Computed values

Task: estimate the RPBE ΔSCF on r²SCAN+rVV10 geometries result for an O atom (bonded to C; O-C 1.14 Å; one of 2 alike) of intact adsorbed dicobalt hexacarbonyl tert-butylacetylene on bare Ir(111) (coverage 0.63 per nm²) (remark: not checked against measurements; partly dissociated, with a bond stretched by over 18%; at best metastable, as a reacted form is lower; a charge-transfer final state, so the main line may lie higher).
Answer: ΔE_B(O 1s) + Φ(adsorbate-free surface), relative to gaseous Co2(CO)6(HC≡CtBu), O bonded to C -1.70 eV

Q: What does r²SCAN ΔSCF give for a scandium atom occupying a hafnium lattice site paired with a tantalum atom occupying a hafnium lattice site in monoclinic HfO₂ (P2₁/c, No. 14) (charge 0, atom: O with 1 Ta at 1.93 Å, 1 Hf at 2.08 Å and 1 Sc at 2.23 Å, 1.9 Å from the defect) (remark: such values missed their lab check)?
A: The O 1s binding energy shift with respect to the corresponding site in the pristine bulk is 0.16 eV, the O 1s binding energy minus its site-averaged value in the defect-free lattice is -0.09 eV, the initial-state term of ΔE_B(O 1s) (defective minus perfect crystal, same site) is 0.34 eV and the core-hole screening component of the oxygen 1s XPS chemical shift vs. the same crystallographic site in the defect-free crystal is -0.18 eV.

Q: What does HSE06 ΔSCF give for an O atom (bonded to 1 H at 0.96 Å and 2 Al at 1.76 to 1.98 Å; bonded to the added H; 1.3 Å into the amorphous Al2O3 from the interface) at interstitial H (charge +1; 0.3 Å into the amorphous Al2O3 from the interface) in a stack of Al2O3 on As-terminated In0.5Ga0.5As(001) (remark: atoms' shifts narrowly missed their lab check; one small model of the interface; the alloy is an ordered stand-in; includes a wider rearrangement of the stack)?
A: The O 1s core-electron binding energy shift (ΔCEBE), zeroed at the interior average of the amorphous Al₂O₃ film without the defect is 1.40 eV.

Q: What does HSE06 ΔSCF give for an O atom (bonded to 2 Si at 1.67 Å with an angle of 158°; 1.3 Å from the defect's centre; 0.4 Å into the Si0.75Ge0.25 from the Si0.75Ge0.25/SiO2 interface at the channel's upper face) at a Si vacancy (charge -1; spin moment 1 μB; 1.7 Å into the Si0.75Ge0.25 from the Si0.75Ge0.25/SiO2 interface at the channel's upper face) in a stack of HfO₂/SiO₂ on Si₀.₇₅Ge₀.₂₅(001) pseudomorphically strained to Si (remark: atoms' shifts narrowly missed their lab check; one small model of the interface; the alloy is an ordered stand-in; the mean of any spin-split line; atoms move off their sites)?
A: The O 1s core-level shift relative to the same atom in the defect-free structure is -0.43 eV.

Q: What does LAK ΔSCF on r²SCAN geometries give for an O atom (neighbours In at 2.11 Å (which has 5 O), In at 2.14 Å (5 O), In at 2.20 Å (5 O); 3.22 Å from the defect) at an O vacancy (charge +2; the missing O was bonded to 3 In; nearest metals In at 2.3 Å, In at 2.5 Å, In at 3.0 Å, In at 3.6 Å and In at 3.7 Å) in amorphous In-Zn-O with In:Zn = 5:1 (remark: not checked against measurements; a learned potential made the glass; includes a lasting rearrangement of the glass; without the cell's charged background, about 0.2 eV higher per unit of positive charge)?
A: The O 1s XPS binding energy shift vs. the mean over O atoms in the defect-free film is -0.07 eV.

Q: What does r²SCAN ΔSCF give for Sc on Ce's site next to a vacancy of O in ceria (CeO2) (Fm-3m) (charge +1, atom: O with 4 Ce at 2.32 to 2.38 Å, 4.5 Å from the defect) (remark: such values missed their lab check)?
A: The E_B(O 1s) − E_B(O 1s, perfect crystal) is 0.21 eV, the initial-state contribution to the O 1s core-level shift relative to the perfect crystal is 0.19 eV and the ΔE_B(O 1s) due to final-state effects (vs. the pristine host) is 0.02 eV.

Task: estimate the r²SCAN ΔSCF result for an O atom (neighbours Ga at 1.86 Å (which has 4 O), Zn at 1.91 Å (4 O), In at 2.03 Å (5 O); 2.88 Å from the defect) at an O vacancy holding one H (charge -1; as H on metal; the missing O was bonded to 1 In, 1 Ga and 2 Zn; nearest metals In at 1.6 Å, Ga at 1.6 Å, Zn at 2.5 Å, Ga at 2.9 Å and Zn at 2.9 Å) in amorphous 1:1:2 indium-gallium-zinc oxide (remark: not checked against measurements; a learned potential made the glass; metals trap two of the electrons, and in HSE06 such forms are almost never as stable as charge +1; without the cell's charged background, about 0.2 eV higher per unit of positive charge).
Answer: O 1s XPS binding energy shift vs. the mean over O atoms in the defect-free film -0.27 eV

Q: What does r²SCAN ΔSCF give for an O atom (bonded to 2 Zr at 2.02 to 2.15 Å and 1 Hf at 2.29 Å; 2.1 Å from the defect's centre; 4.0 Å into the orthorhombic Hf0.5Zr0.5O2 from the electrode's outer plane that the polarization points towards) at an O vacancy (2.0 Å into the orthorhombic Hf0.5Zr0.5O2 from the electrode's outer plane that the polarization points towards) in a stack of orthorhombic Hf0.5Zr0.5O2 between W(001) electrodes (remark: atoms' shifts narrowly missed their lab check; one small model of the interface; the shift's zero is unsure by a few tenths of an eV)?
A: The ΔBE O 1s vs. the mean reference line at 3 to 5.5 Å from the metal in pristine o-Hf₀.₅Zr₀.₅O₂ is -0.44 eV.

Task: estimate the HSE06 ΔSCF result for an O atom (bonded to 2 Si at 1.64 to 1.66 Å with an angle of 129°; 4.9 Å from the defect's centre; 1.0 Å into the amorphous SiO2 from the interface at the Si face (0001) of 4H-SiC) at a regular C-C bond with added 2 H (charge 0; 0.6 Å into the 4H-SiC from the interface at the Si face (0001) of 4H-SiC) in a stack of SiO₂/4H-SiC (polar faces, model 4) (remark: atoms' shifts narrowly missed their lab check; one small model of the interface; the named bond stays whole, and another breaks).
Answer: O 1s core-level shift relative to the same atom in the defect-free structure 0.00 eV

Task: estimate the r²SCAN ΔSCF result for an O atom (neighbours Zn at 1.90 Å (which has 4 O), Zn at 1.97 Å (4 O), Zn at 1.99 Å (4 O), In at 2.17 Å (5 O); 2.78 Å from the defect) at an O vacancy holding one H (charge -1; as H on metal; the missing O was bonded to 1 In, 1 Ga and 1 Zn; nearest metals Zn at 1.7 Å, Ga at 1.7 Å, In at 2.3 Å, In at 2.8 Å and Zn at 3.2 Å) in amorphous 2:1:3 indium-gallium-zinc oxide (remark: not checked against measurements; a learned potential made the glass; it may ionize in a larger cell; metals trap two of the electrons, and in HSE06 such forms are almost never as stable as charge +1; without the cell's charged background, about 0.2 eV higher per unit of positive charge).
Answer: O 1s XPS binding energy shift vs. the mean over O atoms in the defect-free film -0.44 eV

Task: estimate the r²SCAN ΔSCF result for an O atom (bonded to 1 Ti at 1.95 Å and 2 Zr at 1.99 to 2.49 Å; 2.8 Å from the defect's centre; 2.0 Å into the monoclinic ZrO2(010) from the electrode's outer plane) at F on N's site (in the electrode's outer plane) in a stack of MIM structure with a monoclinic ZrO₂(010) dielectric, TiN(001) electrodes and 5.5 × 10¹⁴ cm⁻² of excess O (remark: atoms' shifts narrowly missed their lab check; one small model of the interface).
Answer: O 1s core-level shift relative to the same atom in the defect-free structure -0.33 eV

Q: What does PBEsol ΔSCF on HSE06 geometries give for an O atom (bonded to 3 Al at 1.78 to 1.85 Å; 3.2 Å from the defect's centre; 2.7 Å into the amorphous Al2O3 from the interface at the Si face (0001) of 4H-SiC) at an O vacancy (charge +2; 2.9 Å into the amorphous Al2O3 from the interface at the Si face (0001) of 4H-SiC) in a stack of 4H-SiC(0001)/Al₂O₃ interface structure (remark: atoms' shifts narrowly missed their lab check; one small model of the interface; includes a wider rearrangement of the stack; atoms move off their sites)?
A: The O 1s core-electron binding energy shift (ΔCEBE), zeroed at the interior average of the amorphous Al₂O₃ film without the defect is -0.22 eV, the initial-state component of the O 1s binding-energy shift, referenced to the average peak position inside the pristine a-Al₂O₃ is -0.10 eV and the final-state shift ΔE_FS(O 1s) vs. the mean line inside a-Al₂O₃ without the defect is -0.12 eV.

Q: What does LAK ΔSCF on r²SCAN geometries give for an O atom (of a hydroxyl; neighbours Ga at 1.96 Å (which has 5 O), Zn at 2.00 Å (4 O); H at 0.976 Å; 0.98 Å from the defect) at interstitial H (charge +1; as a hydroxyl; nearest metals Ga at 2.4 Å, Zn at 2.6 Å, Zn at 2.6 Å, Ga at 2.8 Å and Zn at 3.1 Å) in amorphous In-Ga-Zn oxide (In:Ga:Zn = 1:3:6) (remark: a learned potential made the glass; without the cell's charged background, about 0.2 eV higher per unit of positive charge)?
A: The O 1s XPS binding energy shift vs. the mean over O atoms in the defect-free film is 1.39 eV.

Q: What does r²SCAN ΔSCF on HSE06 geometries give for an O atom (bonded to 2 Si at 1.62 to 1.66 Å with an angle of 136°; 3.8 Å from the defect's centre; 0.2 Å into the amorphous SiO2 from the interface) at interstitial H (charge -1; 1.3 Å into the amorphous SiO2 from the interface) in a stack of (110)Si/SiO₂ structure (remark: atoms' shifts narrowly missed their lab check; one small model of the interface)?
A: The O 1s core-electron binding energy shift (ΔCEBE), zeroed at the interior average of the amorphous SiO₂ film without the defect is -1.33 eV.

Task: estimate the r²SCAN ΔSCF result for an O atom (neighbours Zn at 1.94 Å (which has 4 O), Ga at 1.98 Å (5 O), Zn at 2.08 Å (4 O), Ga at 2.15 Å (5 O); 2.52 Å from the defect) at an O vacancy (charge +2; the missing O was bonded to 1 In and 2 Zn; nearest metals Zn at 2.0 Å, In at 2.0 Å, Zn at 2.1 Å, Ga at 3.5 Å and In at 3.7 Å) in amorphous 1:2:1 indium-gallium-zinc oxide (remark: not checked against measurements; a learned potential made the glass; includes a lasting rearrangement of the glass; without the cell's charged background, about 0.2 eV higher per unit of positive charge).
Answer: O 1s XPS binding energy shift vs. the mean over O atoms in the defect-free film 0.36 eV

Task: estimate the LAK ΔSCF on r²SCAN geometries result for an O atom (neighbours Ga at 1.88 Å (which has 5 O), Ga at 1.89 Å (4 O), Ga at 1.95 Å (4 O); 2.91 Å from the defect) at an O vacancy (charge 0; the missing O was bonded to 3 Ga; nearest metals Ga at 2.1 Å, Ga at 2.1 Å, Ga at 2.3 Å, Ga at 3.0 Å and Ga at 3.2 Å) in Ga₂O₃ in the amorphous state (remark: not checked against measurements; a learned potential made the glass).
Answer: O 1s XPS binding energy shift vs. the mean over O atoms in the defect-free film 0.54 eV

Q: What does r²SCAN ΔSCF on r²SCAN+rVV10 geometries give for an O atom (in C10H14IrO4; bonded to C; accepting 2 H bonds from O) of the adsorbed product of the step O-H* + Ir(acac)3 → O-Ir(acac)2* + Hacac on hydroxyl-terminated α-Al₂O₃(0001) at a bridging OH coverage of 15.3 nm⁻² (coverage 0.73 per nm²) (remark: its lab check passed, but had no case like this; the product may have lower forms)?
A: The E_B(O 1s) − E_B(substrate O 1s) is 0.19 eV and the O 1s CLS in the initial-state approximation, relative to the substrate peak is 0.39 eV.

Q: What does PBEsol ΔSCF on r²SCAN geometries give for a lanthanum atom occupying a zirconium lattice site paired with a titanium atom occupying a hafnium lattice site in ordered Hf₀.₅Zr₀.₅O₂ (Pc, No. 7) (polar orthorhombic phase, Hf and Zr in alternate (001) planes, charge -1, atom: O with 2 Hf at 2.10 to 2.23 Å, 1 Zr at 2.17 Å and 1 La at 2.44 Å, 2.4 Å from the defect) (remark: such values missed their lab check)?
A: The O 1s binding energy shift with respect to the corresponding site in the pristine bulk is -0.44 eV and the O 1s binding energy minus its site-averaged value in the defect-free lattice is -0.22 eV.

Q: What does r²SCAN ΔSCF give for an O atom (neighbours Ga at 1.88 Å (which has 5 O), Ga at 1.89 Å (4 O), Zn at 1.95 Å (5 O), Zn at 2.47 Å (5 O)) in amorphous Ga-Zn oxide (Ga:Zn = 1:1) (defect-free, quenched sample 7) (remark: not checked against measurements; a learned potential made the glass)?
A: The O 1s XPS binding energy shift vs. the mean over O atoms in the defect-free film is -0.40 eV.

Q: What does r²SCAN ΔSCF give for an O atom (neighbours Ga at 1.86 Å (which has 4 O), Ga at 1.87 Å (5 O), In at 2.17 Å (6 O); 2.9 Å from the defect) at an O vacancy holding one H (charge +1; as H on metal; the missing O was bonded to 1 In, 1 Ga and 1 Zn; nearest metals Zn at 1.8 Å, In at 2.0 Å, Ga at 2.5 Å, Ga at 3.3 Å and In at 3.7 Å) in melt-quenched amorphous InGaZnO₄ (quench rate 3 K/ps) (remark: not checked against measurements; a learned potential made the glass; without the cell's charged background, about 0.2 eV higher per unit of positive charge)?
A: The O 1s XPS binding energy shift vs. the mean over O atoms in the defect-free film is -0.09 eV.

Task: estimate the r²SCAN ΔSCF on HSE06 geometries result for an O atom (bonded to 1 Si at 1.60 Å and 1 Ga at 1.83 Å with an angle of 126°; 5.1 Å from the defect's centre; 0.9 Å into the amorphous SiO2 from the interface) at an N vacancy (charge -1; 3.4 Å into the GaN from the interface) in a stack of SiO₂-on-GaN heterostructure with (1-100) substrate orientation (remark: atoms' shifts narrowly missed their lab check; one small model of the interface).
Answer: O 1s core-level shift relative to the same atom in the defect-free structure -0.47 eV

Task: estimate the HSE06 ΔSCF result for an O atom (bonded to 1 Ga at 1.84 Å and 2 In at 2.15 to 2.18 Å; 5.1 Å from the defect's centre; 1.3 Å into the amorphous In3GaZn2O8 from the interface) at an O vacancy (charge 0; 1.1 Å into the amorphous In3GaZn2O8 from the interface) in a stack of a-Al₂O₃ on a-In₃GaZn₂O₈ (remark: atoms' shifts narrowly missed their lab check; one small model of the interface; includes a wider rearrangement of the stack; atoms move off their sites).
Answer: O 1s core-level shift relative to the same atom in the defect-free structure -0.05 eV

Q: What does r²SCAN ΔSCF on HSE06 geometries give for an O atom (bonded to 3 Al at 1.80 to 1.89 Å; 4.8 Å into the amorphous Al2O3 from the interface) in a stack of amorphous Al2O3 on amorphous InGa3Zn2O8 (remark: atoms' shifts narrowly missed their lab check; one small model of the interface)?
A: The ΔBE(O 1s) vs. the amorphous Al₂O₃ interior mean is -0.57 eV.

Q: What does HSE06 ΔSCF on r²SCAN geometries give for an O atom (neighbours Ga at 1.83 Å (which has 3 O), Ga at 1.88 Å (4 O), Zn at 2.01 Å (4 O); 1.74 Å from the defect) at an O vacancy (charge 0; the missing O was bonded to 1 In, 1 Ga and 1 Zn; nearest metals Zn at 2.1 Å, In at 2.3 Å, Ga at 2.5 Å, Ga at 2.6 Å and Zn at 3.2 Å) in amorphous 3:2:1 indium-gallium-zinc oxide (remark: not checked against measurements; a learned potential made the glass)?
A: The O 1s XPS binding energy shift vs. the mean over O atoms in the defect-free film is -0.01 eV.

Q: What does HSE06 ΔSCF on r²SCAN+rVV10 geometries give for an O atom (bonded to H and C, and to Zn of the surface; donating an H bond to O) of intact adsorbed MeOH on fluorinated wurtzite-phase ZnO(10-10) carrying 11.9 F/nm² (coverage 0.75 per nm²) (remark: not checked against measurements; the surface is metastable, as it has a lower form)?
A: The ΔBE(O 1s) vs. O bonded to H and C in MeOH(g) is -0.02 eV.

Task: estimate the HSE06 ΔSCF result for an O atom (bonded to 2 Al at 1.77 to 1.82 Å and 1 In at 2.32 Å; bonded to the added In; 1.8 Å into the amorphous Al2O3 from the interface) at In on Al's site (charge 0; 2.1 Å into the amorphous Al2O3 from the interface) in a stack of a-Al₂O₃ on a-InGaZn₄O₇ (remark: atoms' shifts narrowly missed their lab check; one small model of the interface).
Answer: O 1s core-level shift relative to the same atom in the defect-free structure 0.42 eV

Task: estimate the r²SCAN ΔSCF on HSE06 geometries result for an O atom (bonded to 1 Si at 1.63 Å and 2 Zr at 2.12 to 2.19 Å; 5.0 Å from the defect's centre; 0.1 Å into the amorphous ZrO2 from the interface) at an O vacancy (charge 0; 2.8 Å into the amorphous ZrO2 from the interface) in a stack of a-ZrO₂ on a-SiO₂ (remark: atoms' shifts narrowly missed their lab check; one small model of the interface; includes a wider rearrangement of the stack; atoms move off their sites).
Answer: O 1s core-level shift relative to the same atom in the defect-free structure 0.59 eV

Q: What does HSE06 ΔSCF give for an O atom (bonded to 3 Hf at 1.99 to 2.19 Å; 2.8 Å from the defect's centre; 2.9 Å into the amorphous HfO2 from the SiO2/HfO2 interface nearest the channel's upper face) at an O vacancy (charge 0; 4.5 Å into the amorphous HfO2 from the SiO2/HfO2 interface nearest the channel's upper face) in a stack of HfO₂/SiO₂ gate stack on Si(001) (remark: atoms' shifts narrowly missed their lab check; one small model of the interface)?
A: The O 1s core-level shift relative to the same atom in the defect-free structure is -0.07 eV.

Task: estimate the LAK ΔSCF on r²SCAN geometries result for an O atom (neighbours In at 2.09 Å (which has 5 O), In at 2.22 Å (6 O), In at 2.29 Å (6 O), In at 2.31 Å (6 O)) in amorphous In-Zn oxide (In:Zn = 1:2) (defect-free, quenched sample 6) (remark: not checked against measurements; a learned potential made the glass).
Answer: O 1s XPS binding energy shift vs. the mean over O atoms in the defect-free film -0.23 eV

Q: What does LAK ΔSCF on r²SCAN geometries give for an O atom (neighbours Ga at 1.82 Å (which has 4 O), Ga at 1.87 Å (5 O), Zn at 1.94 Å (4 O)) in amorphous 1:4:1 indium-gallium-zinc oxide (defect-free, quenched sample 6) (remark: not checked against measurements; a learned potential made the glass)?
A: The O 1s XPS binding energy shift vs. the mean over O atoms in the defect-free film is -0.28 eV.

Q: What does PBEsol ΔSCF on HSE06 geometries give for an O atom (bonded to 2 Al at 1.72 to 1.76 Å with an angle of 139°; 3.2 Å from the defect's centre; 1.9 Å into the amorphous Al2O3 from the interface) at a Si dangling bond (backed by three Si) with P in place of the Si (charge 0; 0.7 Å into the Si from the interface) in a stack of Al2O3 on Si(001) (remark: atoms' shifts narrowly missed their lab check; one small model of the interface)?
A: The O 1s core-level shift relative to the same atom in the defect-free structure is -0.21 eV, the initial-state contribution to the O 1s core-level shift relative to the same atom without the defect is -0.17 eV and the final-state component of the O 1s CLS vs. the same atom in the defect-free cell is -0.04 eV.

Task: estimate the LAK ΔSCF on r²SCAN geometries result for an O atom (bonded to 3 Al at 1.73 to 1.82 Å; 2.6 Å from the defect's centre; 3.7 Å into the amorphous Al2O3 from the electrode's outer plane) at N on O's site (2.1 Å into the amorphous Al2O3 from the electrode's outer plane) in a stack of amorphous Al₂O₃ sandwiched between TiN(001) electrodes (remark: atoms' shifts narrowly missed their lab check; one small model of the interface; the stack has a lower, rebuilt form).
Answer: O 1s core-level shift relative to the same atom in the defect-free structure -0.45 eV